When In3AsSSe2 (Pmn21) is calculated with HISS, the calculated band gap is 1.41 eV.
When the (10-10) surface of GaAl2N3 (P31m) (14.1 Å film) is calculated with SCAN, the ionization energy is 6.07 eV.
When neutral O in an interstitial position (O_i) in Ta3AlB8 (P6/mmm) (48-atom simulation cell, with respect to the elemental phases) is calculated with r²SCAN (remark: doubtful), the defect formation energy is -0.54 eV.
When the (100) surface of CoIn2 (Fddd) (3.9 Å film) is calculated with r²SCAN, the surface energy is 0.79 J/m2.